Calculated properties

Compound & System & Method & Remark & Result \\
\hline
amorphous InGaZnO4 (cooled at 270 K/ps) & O atom (bonded to 2 In and 2 Zn; 3.86 Å from the defect) at interstitial H (charge -1; as a hydroxyl; nearest metals Ga at 2.5 Å, In at 2.7 Å, Zn at 3.0 Å, In at 3.4 Å and In at 3.5 Å) & LAK on r²SCAN geometries & such values missed their lab check; a learned potential made the glass; it may ionize in a larger cell; metals trap two of the electrons, and in HSE06 such forms are almost never as stable as charge +1 & ¹⁷O quadrupolar coupling constant C_Q -1.13 MHz \\
amorphous In-Ga oxide (In:Ga = 3:1) & O atom (bonded to 3 In; 2.77 Å from the defect) at an O vacancy holding one H (charge +1; as H on metal; the missing O was bonded to 1 In and 2 Ga; nearest metals Ga at 1.8 Å, Ga at 2.2 Å, In at 2.3 Å, In at 3.2 Å and Ga at 3.2 Å) & HSE06 on r²SCAN geometries & such values missed their lab check; a learned potential made the glass & ¹⁷O quadrupolar coupling constant C_Q 6.20 MHz \\
amorphous mixed oxide of indium, gallium and zinc in the atomic proportions 3:1:2 & O atom (bonded to 4 Zn; 3.22 Å from the defect) at an O vacancy (charge +2; the missing O was bonded to 1 In and 2 Zn; nearest metals Zn at 2.2 Å, In at 2.6 Å, Zn at 2.9 Å, Zn at 3.2 Å and In at 3.2 Å) & LAK on r²SCAN geometries & such values missed their lab check; a learned potential made the glass & ¹⁷O quadrupolar coupling constant C_Q -1.05 MHz \\
amorphous mixed oxide of indium, gallium and zinc in the atomic proportions 1:3:2 & O atom (bonded to 2 Ga and 1 Zn; 2.89 Å from the defect) at an O vacancy holding one H (charge +1; as H on metal; the missing O was bonded to 1 In, 1 Ga and 2 Zn; nearest metals Ga at 1.8 Å, Zn at 1.9 Å, In at 2.4 Å, Zn at 2.6 Å and Ga at 3.6 Å) & DFT (r2SCAN) & such values missed their lab check; a learned potential made the glass & ¹⁷O quadrupolar coupling constant C_Q 5.29 MHz; EFG tensor asymmetry 0.38 \\
amorphous mixed oxide of indium, gallium and zinc in the atomic proportions 2:1:1 & O atom (bonded to 2 Ga and 2 Zn; 3.19 Å from the defect) at an O vacancy (charge 0; the missing O was bonded to 2 Ga and 1 Zn; nearest metals Ga at 1.4 Å, Ga at 1.5 Å, Zn at 2.1 Å, Ga at 2.8 Å and Ga at 3.7 Å) & LAK on r²SCAN geometries & such values missed their lab check; a learned potential made the glass & ¹⁷O quadrupolar coupling constant C_Q -3.23 MHz \\
amorphous Ga-Zn mixed oxide with a molar Ga-to-Zn ratio of 1:5 & O atom (bonded to 1 Ga and 3 Zn; 3.08 Å from the defect) at an O vacancy holding one H (charge +1; as H on metal; the missing O was bonded to 4 Zn; nearest metals Zn at 1.7 Å, Zn at 2.1 Å, Zn at 2.8 Å, Zn at 3.2 Å and Zn at 3.6 Å) & HSE06 on r²SCAN geometries & such values missed their lab check; a learned potential made the glass; includes a lasting rearrangement of the glass & ¹⁷O quadrupolar coupling constant C_Q 3.39 MHz \\
amorphous mixed oxide of indium, gallium and zinc in the atomic proportions 2:1:2 & O atom (bonded to 3 In and 1 Zn at 2.10 to 2.28 Å), non-defective cell, melt-quench realization 4 & r²SCAN with semicore states & such values missed their lab check; a learned potential made the glass & ¹⁷O quadrupolar coupling constant C_Q 3.76 MHz \\
amorphous In-Zn mixed oxide with a molar In-to-Zn ratio of 1:2 & O atom (bonded to 1 In and 2 Zn; 2.53 Å from the defect) at an O vacancy holding two H (charge 0; as two H on metals; the missing O was bonded to 4 In; nearest metals In at 2.3 Å, In at 2.6 Å, In at 2.6 Å, In at 2.8 Å and Zn at 3.0 Å) & LAK on r²SCAN geometries & such values missed their lab check; a learned potential made the glass & ¹⁷O quadrupolar coupling constant C_Q 3.87 MHz \\
amorphous mixed oxide of indium, gallium and zinc in the atomic proportions 2:2:1 & O atom (bonded to 2 In and 2 Ga; 3.15 Å from the defect) at interstitial H (charge -1; as H on metal; nearest metals Zn at 1.6 Å, In at 1.9 Å, In at 3.0 Å, Zn at 3.3 Å and Zn at 3.3 Å) & DFT (r2SCAN) & such values missed their lab check; a learned potential made the glass; usually not the lowest form at this charge; includes a lasting rearrangement of the glass & ¹⁷O quadrupolar coupling constant C_Q -1.94 MHz; EFG tensor asymmetry 0.52 \\
amorphous mixed oxide of indium, gallium and zinc in the atomic proportions 2:1:3 & O atom (bonded to 2 In and 2 Zn; to 1 In and 3 Zn without the defect; 3.04 Å from the defect) at an O vacancy holding one H (charge +1; as H on metal; the missing O was bonded to 1 In and 2 Zn; nearest metals Zn at 2.0 Å, Zn at 2.2 Å, In at 2.5 Å, Zn at 3.0 Å and In at 3.1 Å) & LAK on r²SCAN geometries & such values missed their lab check; a learned potential made the glass & ¹⁷O quadrupolar coupling constant C_Q -1.59 MHz \\
amorphous Ga-Zn mixed oxide with a molar Ga-to-Zn ratio of 1:1 & O atom (bonded to 2 Ga and 1 Zn; 2.59 Å from the defect) at interstitial H (charge -1; as H on metal; nearest metals Zn at 1.7 Å, Zn at 1.8 Å, Ga at 2.5 Å, Zn at 3.1 Å and Ga at 3.3 Å) & HSE06 on r²SCAN geometries & such values missed their lab check; a learned potential made the glass; usually not the lowest form at this charge & ¹⁷O quadrupolar coupling constant C_Q 5.93 MHz \\
amorphous In-Zn mixed oxide with a molar In-to-Zn ratio of 1:3 & O atom (neighbours Zn at 1.88 Å (which has 3 O), Zn at 1.95 Å (4 O), Zn at 1.99 Å (4 O), Zn at 2.00 Å (4 O); 3.8 Å from the defect) at an O vacancy holding one H (charge -1; as H on metal; the missing O was bonded to 3 In and 1 Zn; nearest metals In at 1.7 Å, Zn at 2.0 Å, Zn at 2.2 Å, Zn at 2.7 Å and Zn at 3.0 Å) & LAK on r²SCAN geometries & such values missed their lab check; a learned potential made the glass; it may ionize in a larger cell; metals trap two of the electrons, and in HSE06 such forms are almost never as stable as charge +1 & ¹⁷O quadrupolar coupling constant C_Q 3.29 MHz; EFG tensor asymmetry 0.18 \\
amorphous form of Ga₂O₃ & O atom (bonded to 3 Ga at 1.86 to 2.05 Å), non-defective cell, melt-quench realization 3 & r²SCAN with semicore states & such values missed their lab check; a learned potential made the glass & ¹⁷O quadrupolar coupling constant C_Q 6.50 MHz \\
amorphous mixed oxide of indium, gallium and zinc in the atomic proportions 5:1:6 & O atom (neighbours Zn at 1.96 Å (which has 4 O), Ga at 1.99 Å (3 O), Zn at 2.00 Å (4 O), Zn at 2.09 Å (4 O); 3.05 Å from the defect) at an O vacancy (charge 0; the missing O was bonded to 1 In, 1 Ga and 1 Zn; nearest metals Ga at 1.5 Å, Zn at 1.7 Å, In at 2.4 Å, Zn at 3.2 Å and In at 3.7 Å) & DFT (r2SCAN) & such values missed their lab check; a learned potential made the glass & ¹⁷O quadrupolar coupling constant C_Q -2.15 MHz; EFG tensor asymmetry 0.64 \\
amorphous In-Zn mixed oxide with a molar In-to-Zn ratio of 1:1 & O atom (bonded to 3 In; 2.88 Å from the defect) at interstitial H (charge +1; as a hydroxyl; nearest metals In at 2.5 Å, In at 2.6 Å, In at 2.9 Å, In at 3.2 Å and Zn at 3.2 Å) & DFT (r2SCAN) & such values missed their lab check; a learned potential made the glass; includes a lasting rearrangement of the glass & ¹⁷O quadrupolar coupling constant C_Q 4.79 MHz; EFG tensor asymmetry 0.51 \\
amorphous mixed oxide of indium, gallium and zinc in the atomic proportions 4:1:1 & O atom (bonded to 2 In and 2 Zn; 2.93 Å from the defect) at interstitial H (charge -1; as H on metal; nearest metals In at 1.7 Å, In at 2.1 Å, In at 3.1 Å, Ga at 3.2 Å and Ga at 3.4 Å) & DFT (r2SCAN) & such values missed their lab check; a learned potential made the glass; usually not the lowest form at this charge & ¹⁷O quadrupolar coupling constant C_Q 2.45 MHz; EFG tensor asymmetry 0.44 \\